Computed values

DFT-PBEsol run on ordered Hf0.5Zr0.5O2 [I41/a], neutral Zr self-interstitial (Zr_i), 24-atom cell, from the pure elements finished: E_form = 2.9 eV
DFT-r2SCAN run on BeTeO4 [I-4], neutral vacancy on the Te sublattice (V_Te), 30-atom cell finished: maximum atomic displacement in the host lattice = 1.154 angstrom
DFT-PBE run on Co3Nb [P4/mmm], under -2% of biaxial strain in the (001) plane finished: lattice parameter a = 3.557 angstrom, lattice parameter c = 3.700 angstrom
r2SCAN+D3(BJ) run on orthorhombic BaI2 [Pnma] finished: calculated largest energy gap near the Fermi level = 3.763 eV, calculated gap between the highest occupied and lowest unoccupied levels = 3.763 eV